r2SCAN+rVV10 predicts that cation–anion codoped Pca2₁ ZrO2 (Y on 3.12% of cation sites, Cl on 1.56% of anion sites) (stress-free, one quasi-random Zr31YO63Cl cell, uniform polarization reversal with oxygen crossing the cation planes, through Pbcm) (remark: not checked against measurements) has an activation barrier for ferroelectric switching of 123.3 meV per formula unit, an energy of the switched state referenced to the as-built state, dopants staying on the same sites of 5.2 meV per formula unit and a ferroelectric polarization Ps along c, half of the total reversal 2P_s of 64.4 μC/cm2. ωB97M-V/SMD//B3LYP-D4 predicts that the first TS of aqueous Si–N scission in the silicon nitride cluster model Si(OH)3–NHSi(OH)3 by H3PO4 with H3O⁺ (3 further explicit waters, etchant at 1 mol/L, its parts already together, associative path; at this point: Si-O forms) has a WBI(Si–N_leaving) of 0.56, an IAO partial charge of the central Si of 1.91 e, an IAO charge on the leaving N of -0.97 e and a Wiberg index of the developing Si···O bond of 0.08. r2SCAN+rVV10 predicts that a C atom (bonded to 3 H and C) of intact adsorbed HNEtMe on clean (0001) face of Al2O3 in the alpha phase (coverage 0.73 per nm²) has a length of the C–H bond of 1.09 Å, a length of the C–C bond of 1.51 Å and a perpendicular height above the outermost heavy atom of the adsorbate-free substrate of 2.9 Å. r2SCAN+rVV10//rev-vdW-DF2 gives NH2NH adsorbed on the Mo(321) surface precovered with 5.4 × 10^14 I atoms/cm² (1.11 nm² cell) (remark: the same calculation in rev-vdW-DF2 missed its lab check on clean surfaces; the layer rearranges into a higher form than its reference, and a lower one may exist) a reaction energy of formation from gaseous NH3 and gaseous H2 of 0.63 eV and a change in E_ads with respect to the pristine surface (positive = less strongly bound) of 0.98 eV. DFT-r2SCAN gives a Ga atom (with a share of the trapped electrons; neighbours O at 1.86, 2.02 and 2.02 Å; nearest metal In at 2.64 Å; 4.79 Å from the defect) at interstitial H (charge -1; as a hydroxyl; nearest metals Ga at 2.4 Å, Ga at 2.5 Å, Ga at 2.8 Å, In at 2.9 Å and In at 3.2 Å) in a-InGaO (In:Ga = 1:2) (remark: such values missed their lab check; a learned potential made the glass; metals trap two of the electrons, and in HSE06 such forms are almost never as stable as charge +1; includes a lasting rearrangement of the glass) a C_Q (e²qQ/h) of ⁷¹Ga of -37.2 MHz and an EFG tensor asymmetry of 0.08. r2SCAN on r2SCAN+rVV10 geometries gives intact adsorbed EtOH on clean Si(111) 2×2, adatom/rest-atom reconstructed (coverage 0.65 per nm²) (remark: the real surface's full reconstruction is left out) an adsorbate-induced vacuum level shift relative to the adsorbate-free surface of -1.01 eV. ωB97M-V//ωB97X-D3(BJ) gives the gas-phase dissociative electron attachment e⁻ + SePh2 → SePh⁻ + Ph (remark: not checked against measurements) a 0 K thermochemical limit for the reaction of 0.87 eV. r2SCAN+rVV10 gives the band of the N-H stretch of NH bonded to Hf and Si (one mode per cell) at the reacting site after the step N-H* + Hf(NMe2)4 → N-Hf(NMe2)3* + HNMe2 on a-Si3N4 with NH2 and NH surface densities of 4.3 and 4.3 nm⁻² (1.2 nm² cell) (remark: such values missed their lab check in r2SCAN+rVV10; one small patch, and a learned potential made the glass; the product may have lower forms) a harmonic vibrational frequency of 3458 1/cm, a fundamental frequency in the Morse oscillator model of 3300 1/cm and a harmonic frequency of the deuterated isotopologue (D replacing H) of 2525 1/cm. PBEsol ΔSCF on r2SCAN+rVV10 geometries predicts that a C atom (bonded to 2 C and N) of intact adsorbed aniline on hydroxylated (-111) facet of m-HfO2 bearing 2.3 terminal and 2.3 bridging OH groups plus 2.3 adsorbed H2O per nm² (coverage 0.76 per nm²) (remark: its lab check passed, but had no case like this) has a C 1s binding energy (referenced to the vacuum level of the adsorbate-free surface, calibrated to one measured line) of 291.04 eV. rev-vdW-DF2 predicts that adsorbed layer of H atoms on Ir(100) (1.19 nm² cell) has a surface work function at 0.8 adsorbates/nm² of 5.81 eV, an average Bader charge per adsorbate at a coverage of 0.8 nm⁻² of -0.14 e, a surface work function at 2.5 adsorbates/nm² of 5.80 eV, an average Bader charge per adsorbate at a coverage of 2.5 nm⁻² of -0.14 e, a surface work function at 5.0 adsorbates/nm² of 5.78 eV and an average Bader charge per adsorbate at a coverage of 5.0 nm⁻² of -0.13 e. DFT-r2SCAN predicts that Ru at the Σ5 (210)[001] symmetric tilt grain boundary in bcc W (substituting for W 1.0 Å from the boundary plane, one solute atom per 0.90 nm²) (remark: this method missed its lab check) has a segregation energy ΔE_seg from a bulk W substitutional site (negative if bound) of -1.29 eV. transition-state theory with Eckart tunneling on PW6B95-D3(BJ)//ωB97X-D3(BJ) predicts that the gas-phase abstraction Al(CH3CH(CH3)O)(CH3)2 + Cl → Al(CH3CH(CH3)O)(CH2)(CH3) + HCl (remark: overstated, as the saddle lies below the reactants; the pair may be trapped as a complex) has a base-10 logarithm of the limiting high-pressure rate constant k∞ in cm³ molecule⁻¹ s⁻¹ at 100 °C of -9.4, a base-10 logarithm of the limiting high-pressure rate constant k∞ in cm³ molecule⁻¹ s⁻¹ at 200 °C of -9.5, a base-10 logarithm of the limiting high-pressure rate constant k∞ in cm³ molecule⁻¹ s⁻¹ at 300 °C of -9.8 and a base-10 logarithm of the limiting high-pressure rate constant k∞ in cm³ molecule⁻¹ s⁻¹ at 400 °C of -10.1.